Calculated properties

Task: estimate the r2SCAN+rVV10 result for CsCd$_{5}$Cl$_{11}$ in C2/m, monoclinic.
Answer: hole mass (along b) 0.69 m_e and hole mass (along a) 3.4 m_e